Computed values

1. Cu2CdSiTe2Se2(100) (#5): r2SCAN meta-GGA E_vac − E_VBM 4.86 eV
2. vysotskite (palladium monosulfide): HSE06 hybrid DFT calculated minimum vertical gap between the valence and conduction bands 1.10 eV, density 6.68 g/cm3, E_hull (compound itself excluded from the hull) 18 meV per atom; vs experiment: band gap = 1.6 eV, density = 6.6 g/cm³ (B34)
3. Ca2Sn3O8 (#12): ensemble Monte Carlo (on r2SCAN's valleys corrected by HSE06) electron v_d,max 2.24 10⁷ cm/s, field strength at which the electron drift velocity rises to 90% of its maximum 410 kV/cm, MC-simulated electron mobility μ_n along the applied field 180 cm²/(V s), average carrier energy for electrons under a 300 kV/cm applied field 0.101 eV, electron v_avg from x = 0 to 50 nm under an applied field of 300 kV/cm 1.62 10⁷ cm/s, electron drift velocity at 300 kV/cm 1.67 10⁷ cm/s
4. CoGa3(212) (#136), no spin: r2SCAN meta-GGA specific surface energy 1.19 J/m²